DFT results

When Cu [R-3m] is calculated with rev-vdW-DF2, the electronic DOS in a window of about ±0.2 eV centered on the Fermi energy is 0.317 states/eV per atom and the Fermi velocity averaged over the Fermi surface is 9.860 10⁵ m/s.
When hexagonal BaRuO3 (barium ruthenate) [P6_3mc, #186] is calculated with SG4, the electronic DOS in a window of about ±0.4 eV centered on the Fermi energy is 0.576 states/eV per atom.
When a W-on-Ti substitution (W_Ti) in trigonal ScTiIr [P31m, #157] (substitution level 1/9) is calculated with BEEF-vdW (remark: doubtful: it includes the strain energy of another functional's geometry), the energy of substitution is 1.10 eV.
We ran PBEsol on a cubic Sc2IrCo(1 1 0) slab [Fm-3m, #225] (4.4 Å thick) and found that its WF is 3.75 eV.
When a rhombohedral FeIr2Pd(11-20) slab [R-3m, #166] (8.1 Å thick) is calculated with HSE06, the net magnetic moment μ is 1.00 μ_B/atom.
When the (010) surface of Cs2OsO2F4 [C2/m] (12.6 Å film) is calculated with HSE06, the surface energy per unit area is 0.26 J m-2.
When orthorhombic ScNi2Pt2Au [Imm2, #44] is calculated with r2SCAN, the average volume per atom is 14.9 Å³/atom.
We ran PBEsol on a rhombohedral Pd2Ni2Zn3(1 0 0) slab [R-3m, #166] (10.0 Å thick) and found that its electronic DOS in a window of about ±0.2 eV centered on the Fermi energy is 0.573 states/eV per atom.
We ran r2SCAN on an orthorhombic NaBi3O4Br2(1 1 0) slab [Amm2, #38] (3.9 Å thick) and found that its ionization potential (IP) is 5.86 eV.
When an Ag-on-Cu substitution (Ag_Cu) in tetragonal Rh3Cu [I4/mmm, #139] (10% Ag-doped) is calculated with LDA, the electronic DOS in a window of about ±0.4 eV centered on the Fermi energy is 1.494 states/eV per atom.
We ran r2SCAN on hexagonal Sc3Rh2In3 [P-62m, #189] and found that its average volume per atom is 19.8 Å³/atom.
We ran SevenNet-0 (machine-learned potential) on a neutral Al-on-Sm antisite in SmZn2Al2 [I4/mmm] (25-atom cell, from the pure elements) (remark: not the ground state) and found that its energy of formation is 2.80 eV.
We ran r2SCAN+rVV10 on rhombohedral TaNiSi [R-3m, #166] and found that its average volume per atom is 14.9 Å³/atom.
When rhombohedral Mn3Fe3Co [R3m, #160] is calculated with vdW-DF (remark: not the ground state; doubtful), the net magnetic moment μ is 0.38 μ_B/atom.
When a Cl-on-Te substitution (Cl_Te) (site 1 of 4) in monoclinic ZrSeTe [Cm, #8] (substitution level 1/12) is calculated with HSE06+D3(BJ), the electronic DOS in a window of about ±0.4 eV centered on the Fermi energy is 0.213 states/eV per atom.
We ran BEEF-vdW on monoclinic LuPd2Au2 [C2/m, #12] (remark: doubtful: it includes the strain energy of another functional's geometry) and found that its enthalpy of formation is -0.61 eV/atom.